Calculated properties

compound & case & functional & remark & result \\
\hline
pristine (110) facet of W & ordered monolayer of the thiol C12H23F3S (R-SH → RS* + ½ H2, R = 12,12,12-trifluorododecyl), 4.72 molecules per nm², 1 per cell & rev-vdW-DF2 & this kind of calculation missed its lab check; such changes were mostly too negative & work function change upon coating -0.80 eV \\
bare Mo(110) & ordered monolayer of the phosphonic acid C11H25O3P (R-PO(OH)2 → RPO3H* + ½ H2, R = undecyl), 4.77 molecules per nm², 1 per cell & r2SCAN+rVV10 on rev-vdW-DF2 geometries & this kind of calculation missed its lab check; such changes were mostly too negative & work function change upon coating -2.77 eV \\
bare Cu(111) & ordered monolayer of the carboxylic acid C7HF5O2 (R-COOH → RCOO* + ½ H2, R = pentafluorophenyl), 3.04 molecules per nm², 1 per cell & r2SCAN+rVV10 on rev-vdW-DF2 geometries & this kind of calculation missed its lab check; such changes were mostly too negative & work function change upon coating -0.01 eV \\
bare (101) surface of anatase TiO$_{2}$ & ordered monolayer of the amine C4H11N (R-NH2 → RNH2*, R = butyl), 5.17 molecules per nm², 2 per cell & optB88-vdW on rev-vdW-DF2 geometries & this kind of calculation missed its lab check; such changes were mostly too negative & work function shift relative to the uncoated surface, from the vacuum potential step in the absence of band bending -2.92 eV \\
pristine TiN(100) & ordered monolayer of the carboxylic acid C3H6O2 (R-COOH → RCOO* + ½ H2, R = ethyl), 3.74 molecules per nm², 1 per cell & BEEF-vdW on rev-vdW-DF2 geometries & this kind of calculation missed its lab check; such changes were mostly too negative & work function change upon coating 0.22 eV \\
pristine Cu$_{2}$O(111) & ordered monolayer of the phosphonic acid C12H11O3P (R-PO(OH)2 → RPO3H* + H*, R = biphenyl-4-yl, H* on a surface anion), 4.84 molecules per nm², 3 per cell & optB88-vdW on rev-vdW-DF2 geometries & this kind of calculation missed its lab check; such changes were mostly too negative; a non-stoichiometric surface may be more stable; not every molecule is bonded to the surface; protons moved, so the layer isn't quite the equation's product; includes a rearrangement of the surface & work function shift relative to the uncoated surface, from the vacuum potential step in the absence of band bending -1.49 eV \\
adsorbate-free monoclinic HfO$_{2}$(001) surface & ordered monolayer of the thiol C4H10S (R-SH → RS* + H*, R = butyl, H* on a surface anion), 3.79 molecules per nm², 1 per cell & BEEF-vdW on rev-vdW-DF2 geometries & this kind of calculation missed its lab check; such changes were mostly too negative & work function shift relative to the uncoated surface, from the vacuum potential step in the absence of band bending -1.18 eV \\
pristine α-Al$_{2}$O$_{3}$(0001) & ordered monolayer of the thiol C6H6S (R-SH → RS* + H*, R = phenyl, H* on a surface anion), 5.11 molecules per nm², 2 per cell & rev-vdW-DF2 & this kind of calculation missed its lab check; such changes were mostly too negative & work function shift relative to the uncoated surface, from the vacuum potential step in the absence of band bending 0.50 eV \\
(0001)-oriented alpha-quartz SiO$_{2}$ substrate with 9.7 geminal surface hydroxyls per nm² & ordered monolayer of the silanetriol C6H7F9O3Si (O-H* + R-Si(OH)3 → O-Si(OH)2R* + H2O, R = 1H,1H,2H,2H-perfluorohexyl), 3.25 molecules per nm², 2 per cell & optB88-vdW on rev-vdW-DF2 geometries & this kind of calculation missed its lab check; such changes were mostly too negative; the silanes aren't cross-linked & work function shift relative to the uncoated surface, from the vacuum potential step in the absence of band bending 1.04 eV \\
β-Si3N4(0001) with 6.0 OH and 6.0 NH per nm² & ordered monolayer of the silanetriol C4H12O3Si (O-H* + R-Si(OH)3 → O-Si(OH)2R* + H2O, R = butyl), 2 molecules per nm², 1 per cell & BEEF-vdW on rev-vdW-DF2 geometries & this kind of calculation missed its lab check; such changes were mostly too negative; the silanes aren't cross-linked & work function shift relative to the uncoated surface, from the vacuum potential step in the absence of band bending -0.34 eV \\
pristine (110) facet of Ta & ordered monolayer of the thiol C6H6S (R-SH → RS* + ½ H2, R = phenyl), 5.21 molecules per nm², 2 per cell & r2SCAN+rVV10 on rev-vdW-DF2 geometries & this kind of calculation missed its lab check; such changes were mostly too negative & work function change upon coating -2.38 eV \\
pristine (111) facet of Ag & ordered monolayer of the thiol C12H10S (R-SH → RS* + ½ H2, R = biphenyl-4-yl), 4.63 molecules per nm², 2 per cell & rev-vdW-DF2 & this kind of calculation missed its lab check; without the metal adatoms that real thiolates bind; such changes were mostly too negative & work function change upon coating -0.71 eV \\
bare monoclinic WO3(001) & ordered monolayer of the thiol C2H6S (R-SH → RS* + H*, R = ethyl, H* on a surface anion), 1.84 molecules per nm², 1 per cell & BEEF-vdW on rev-vdW-DF2 geometries & this kind of calculation missed its lab check; such changes were mostly too negative; protons moved, so the layer isn't quite the equation's product & work function shift relative to the uncoated surface, from the vacuum potential step in the absence of band bending -1.29 eV \\